Q: What does r2SCAN meta-GGA give for tetragonal perovskite strontium hafnate (ε_[110] = -1.5%, uniaxial)?
A: The strain energy E$_s$ is 2.907 meV per atom and the uniaxial stress (+ tensile, − compressive) is -4.420 GPa.

Q: What does MS2 give for Sr$_4$BaS$_5$ (space group #139)?
A: The conduction-band effective mass is 0.45 m₀.

Task: estimate the HSE06 hybrid DFT result for C$_4$H$_7$BrINS$_2$ (space group #9).
Answer: conduction-band effective mass 3.67 m₀

Task: estimate the optB88-vdW result for molybdenum (space group #223).
Answer: calculated electronic band gap 0.00 eV
Experimentally, Mo (phase not stated) has a band gap of 0 eV (a metal, no gap).